First-principles data

| compound | space group | method | r2SCAN gap with the coupling [eV] |
|---|---|---|---|
| C12H30N4O4 | P-1 | r²SCAN + SOC | 6.02 |
| CsRb4F5 | C2/m | r²SCAN + SOC | 6.27 |
| Cs2LiGaF6 | P-3m1 | r²SCAN + SOC | 7.47 |
| CaWO4 | I41/amd | r²SCAN + SOC | 4.91 |